Computed values

hydroxylated α-cristobalite SiO<sub>2</sub>(101) with 4.9 single silanols per nm², reaction O-H* + AlMe3 → O-AlMe2* + CH4 (first ligand exchange), 1.63 nm² cell by transition-state theory on ωB97M-V//r2SCAN+rVV10 with a CCSD(T) cluster correction (remark: r2SCAN+rVV10 missed its lab check on barriers) → common logarithm of the barrier-crossing frequency per free site, in s⁻¹, from the gas at 1 Torr and 200 °C 4.3, common logarithm of the barrier-crossing frequency per free site, in s⁻¹, from the gas at 1 Torr and 300 °C 3.5, common logarithm of the barrier-crossing frequency per free site, in s⁻¹, from the gas at 1 Torr and 400 °C 3.0, log10 k (s⁻¹) for barrier crossing from the adsorbed state, 100 °C 5.7, log10 k (s⁻¹) for barrier crossing from the adsorbed state, 200 °C 7.3, log10 k (s⁻¹) for barrier crossing from the adsorbed state, 300 °C 8.3
Ge(100)-(2×1), with one Cl on each dimer atom, etch step (*Ge)2(*GeCl)GeCl + MeOH(g) → (*Ge)2(*GeCl)Ge(OCH3) + HCl(g) (MeOH replacing Cl), 1.28 nm² cell by transition-state theory on HSE06-D3(BJ)//r2SCAN+rVV10 with a ωB97M-V cluster correction (remark: r2SCAN+rVV10 missed its lab check on barriers; the products lie above the transition state; the saddle may be that of another motion) → log10 of the elementary-step rate per free surface site in s⁻¹ from the gas at p = 1 Torr and T = 25 °C -5.1, log10 of the elementary-step rate per free surface site in s⁻¹ from the gas at p = 1 Torr and T = 250 °C -2.5, log10 of the elementary-step rate per free surface site in s⁻¹ from the gas at p = 1 Torr and T = 600 °C -0.8, log₁₀ of the surface reaction rate constant k (s⁻¹) from the adsorbed state at 25 °C 1.5, log₁₀ of the surface reaction rate constant k (s⁻¹) from the adsorbed state at 250 °C 6.1, log₁₀ of the surface reaction rate constant k (s⁻¹) from the adsorbed state at 600 °C 8.5
H-terminated Si(110), reaction GeH2(g) + H* → GeH3* (insertion in a surface bond) at a surface Si atom, 1.25 nm² cell by transition-state theory on RPBE//r2SCAN+rVV10 (remark: not checked against measurements) → common logarithm of the barrier-crossing frequency per free site, in s⁻¹, from the gas at 1 Torr and 400 °C 2.5, common logarithm of the barrier-crossing frequency per free site, in s⁻¹, from the gas at 1 Torr and 600 °C 2.6, common logarithm of the barrier-crossing frequency per free site, in s⁻¹, from the gas at 1 Torr and 800 °C 2.6, common logarithm of the barrier-crossing frequency per free site, in s⁻¹, from the gas at 1 Torr and 1000 °C 2.7, log10 k (s⁻¹) for barrier crossing from the adsorbed state, 400 °C 11.0, log10 k (s⁻¹) for barrier crossing from the adsorbed state, 600 °C 11.5
Cl-covered Si<sub>0.5</sub>Ge<sub>0.5</sub>(001)-2×1, coherently strained to Si (−2.0% in-plane strain), reaction GeH4(g) + Cl* → H* + GeH3Cl(g) (exchange with a surface group; the two bonds swap partners) at a surface Si atom, 2.36 nm² cell by transition-state theory on ωB97M-V//r2SCAN+rVV10 (remark: not checked against measurements; one random arrangement of the alloy) → common logarithm of the barrier-crossing frequency per free site, in s⁻¹, from the gas at 1 Torr and 400 °C -8.2, common logarithm of the barrier-crossing frequency per free site, in s⁻¹, from the gas at 1 Torr and 600 °C -5.6, common logarithm of the barrier-crossing frequency per free site, in s⁻¹, from the gas at 1 Torr and 800 °C -3.9, common logarithm of the barrier-crossing frequency per free site, in s⁻¹, from the gas at 1 Torr and 1000 °C -2.7